DFT results

r²SCAN predicts that La3Al2Si4 [C2/m] has an electric field gradient (EFG) V_zz at aluminum nuclei of -0.40 ×10²¹ V/m², an asymmetry parameter of the electric field gradient at Al of 0.30, a size of the Al NMR quadrupolar coupling C_Q of 1.44 MHz and a highest-frequency Al NQR line of 0.423 MHz.
r²SCAN predicts that NbCoNiZn [F-43m] has a Nb 4d PDOS per atom integrated over occupied states of 4.7, a niobium 4d band centre (filled states only, Fermi level at zero) of -2.86 eV, a Co 3d PDOS per atom integrated over occupied states of 7.8, a cobalt 3d band centre (filled states only, Fermi level at zero) of -2.43 eV, a Ni 3d PDOS per atom integrated over occupied states of 8.8 and a nickel 3d band centre (filled states only, Fermi level at zero) of -2.59 eV.